Calculated properties

crystal & case & theory & remark & result \\
\hline
CH3NH(ads) → CH3N(ads) + H(ads) on Al-terminated Ni2Al3(10-11) & - & optB88-vdW//rev-vdW-DF2 & the same calculation in rev-vdW-DF2 missed its lab check & intrinsic activation energy of the surface step, from the adsorbed reactant 1.49 eV \\
reaction Ru(EtCp)2* → Ru(cyclo[C(CHCH3)CHCHCHCH])(EtCp)* + H* on Al-terminated RuAl(100) precovered with 1.2 (EtCp) per nm² & simulation cell of 1.61 nm² in the surface plane & optB88-vdW//rev-vdW-DF2 & the same calculation in rev-vdW-DF2 missed its lab check on clean surfaces' barriers; the layer rearranges into a higher form than its reference, and a lower one may exist; the search may have missed a lower arrangement of the layer & intrinsic activation energy of the surface step, from the adsorbed reactant 1.58 eV; transition-state energy referenced to the vapor-phase reactant 0.43 eV; transition-state destabilization relative to the clean surface, both energies referenced to the gas (positive = less stable) 0.04 eV \\
SiH3CH3* → SiH2CH3* + H* on Ni/Si-terminated NiSi(111) with 1.9 Cp/nm² preadsorbed & simulation cell of 1.54 nm² in the surface plane & r2SCAN+rVV10//rev-vdW-DF2 & the same calculation in rev-vdW-DF2 missed its lab check on clean surfaces' barriers; an adsorbed state may be short-lived & intrinsic activation energy of the surface step, from the adsorbed reactant 0.10 eV \\
the reaction Al(N(CH3)2)2(iPr-amd)* → Al(N(CH3)2)2* + iPr-amd* on Al/Cu-terminated η2-CuAl(001) (axes b < c < a) & iPr-amd: N,N'-diisopropylacetamidinate & RPBE//rev-vdW-DF2 & DFT didn't follow the whole path & intrinsic activation energy of the surface step, from the adsorbed reactant 1.83 eV; transition-state energy referenced to the vapor-phase reactant 1.47 eV \\
the reaction SiCl3F* → SiCl2F* + Cl* on Si/Ti-terminated Ti5Si3(0001) & - & r2SCAN+rVV10//rev-vdW-DF2 & the same calculation in rev-vdW-DF2 missed its lab check; run without spin, with rev-vdW-DF2's change with spin added; the program warned about an electronic state; the barrier may be too low, as DFT didn't follow the whole path & intrinsic activation energy of the surface step, from the adsorbed reactant 0.02 eV; transition-state energy referenced to the vapor-phase reactant -2.37 eV \\
Ta(CH3)3Cl2(ads) → Ta(CH2)(CH3)2Cl2(ads) + H(ads) on Al3Ta(110) (Al termination, Al precoverage 17.2 nm⁻²) & simulation cell of 1.4 nm² in the surface plane & r2SCAN+rVV10//rev-vdW-DF2 & the same calculation in rev-vdW-DF2 missed its lab check on clean surfaces' barriers; the barrier may be too high, as the path starts above the reactants' lowest state; a lower path, on which other bonds change too, may exist & intrinsic activation energy of the surface step, from the adsorbed reactant 1.50 eV; transition-state energy referenced to the vapor-phase reactant 1.03 eV \\
HCOOH* dissociation to CHOH* + O* on I/Mo(110) with 5.3 I atoms/nm² & simulation cell of 1.12 nm² in the surface plane & rev-vdW-DF2 & this method missed its lab check on clean surfaces' barriers & intrinsic activation energy of the surface step, from the adsorbed reactant 0.15 eV; reverse activation energy relative to the separately adsorbed products 1.16 eV; transition-state destabilization relative to the clean surface, both energies referenced to the gas (positive = less stable) 0.63 eV \\
Al(C2H5)Cl(ads) → Al(C2H5)(ads) + Cl(ads) on Al-terminated NiAl(100) & - & r2SCAN+rVV10//rev-vdW-DF2 & the same calculation in rev-vdW-DF2 missed its lab check & intrinsic activation energy of the surface step, from the adsorbed reactant 0.18 eV \\
SiH3Cl* → SiH3* + Cl* on CsCl-type RuSi(110), Ru/Si termination, 2.1 C(CH2)3 per nm² precoverage & 0.97 nm² cell, tmm: trimethylenemethane & optB88-vdW//rev-vdW-DF2 & the same calculation in rev-vdW-DF2 missed its lab check on clean surfaces' barriers; it may split as it lands; the barrier may be too high, as the path starts above the reactants' lowest state; the path may rise further; only an estimate, as no saddle converged & intrinsic activation energy of the surface step, from the adsorbed reactant 0.55 eV \\
the reaction SiH3OC(CH3)(CHC(CH3)(O))* → acac* + SiH3* on Ru(10-11) & acac: acetylacetonate & rev-vdW-DF2 & this method missed its lab check; a lower, chelated state may have been missed; the path may rise further; it probably has a faster way to split; only an estimate, as no saddle converged & intrinsic activation energy of the surface step, from the adsorbed reactant 0.05 eV \\
the reaction SiH2Cl2* → SiH2Cl* + Cl* on Si-terminated PtSi(011) (axes b < a < c) precovered with 5.1 F per nm² & 1.58 nm² cell & r2SCAN+rVV10//rev-vdW-DF2 & the same calculation in rev-vdW-DF2 missed its lab check on clean surfaces' barriers & intrinsic activation energy of the surface step, from the adsorbed reactant 1.80 eV; transition-state energy referenced to the vapor-phase reactant 1.38 eV \\
reaction Rh(EtCp)(chd)* → Rh(cyclo[CH2CHCHCHCHCH])(EtCp)* + H* on Rh(111) precovered with 7.6 O per nm² & 1.57 nm² cell, chd: 1,3-cyclohexadiene & rev-vdW-DF2 & this method missed its lab check on clean surfaces' barriers; the layer rearranges into a lower form than its reference; includes a transfer of charge that depends on the cell, and is probably overstated; the layer has a lower arrangement that the search missed; counts from the reactant's rearranged layer; the top may be too high, as its layer is in a higher form than the reactant's; the search may have missed a lower arrangement of the layer & intrinsic activation energy of the surface step, from the adsorbed reactant 0.29 eV \\
(CH3)3CNH2* → CH3C(CH2)(CH3)NH2* + H* on Cp-precovered Ir(111) (1.9 Cp/nm²) & simulation cell of 1.61 nm² in the surface plane & optB88-vdW//rev-vdW-DF2 & the same calculation in rev-vdW-DF2 missed its lab check on clean surfaces' barriers; the layer has a lower arrangement that the search missed & intrinsic activation energy of the surface step, from the adsorbed reactant 0.99 eV \\
CoH(PF3)4(ad) → Co(PF3)4(ad) + H(ad) on Co/Si-terminated CoSi(100) precovered with 3.8 × 10¹⁴ I atoms/cm² & simulation cell of 1.56 nm² in the surface plane & optB88-vdW//rev-vdW-DF2 & the same calculation in rev-vdW-DF2 missed its lab check on clean surfaces' barriers; the search may have missed a lower arrangement of the layer & intrinsic activation energy of the surface step, from the adsorbed reactant 0.75 eV \\
Al(CH3)2ClI* → Al(CH3)2Cl* + I* on θ-CuAl2(101) (Al/Cu-terminated) & - & RPBE//rev-vdW-DF2 & - & intrinsic activation energy of the surface step, from the adsorbed reactant 0.26 eV \\
MoH2* dissociation to MoH* and H* on Mo/Si-terminated t-MoSi2(110) & - & rev-vdW-DF2 & this method missed its lab check & intrinsic activation energy of the surface step, from the adsorbed reactant 0.97 eV \\